Ge on Si's site next to a vacancy of Si in beta-Si3N4 (P63/m) (in its lowest form at each charge) was studied in r2SCAN (remark: not checked against measurements), where its lowest principal value of the elastic dipole (positive if it expands the crystal) (charge -2, Fermi level at the valence band top) equals -4.9 eV, its middle principal value of the elastic dipole (positive if it expands the crystal) (charge -2, Fermi level at the valence band top) equals 7.3 eV and its highest principal value of the elastic dipole (positive if it expands the crystal) (charge -2, Fermi level at the valence band top) equals 10.9 eV.